We ran a mean-field microkinetic model on r2SCAN+rVV10//rev-vdW-DF2 (worse than guessing on published processes) on thermal (plasma-free) ALD of Ir on Ir(211), Ir(CH2CHCH2)(CO)3 + HCOOH chemistry (doses: 10 Pa for 2 s then 100 Pa for 10 s, with 5 s purges) (remark: this model missed its lab check; every site acts as a step edge in the model; the precursor already loosens a ligand as it lands; the model has no sink for the precursor's carbon, so any that stays limits growth; self-limited growth, with solid C favoured; not yet steady; growth that counts as self-limited may still rise with the dose) and found that its net Ir gain per ALD cycle at a substrate temperature of 100 °C is 7.1 atoms/nm².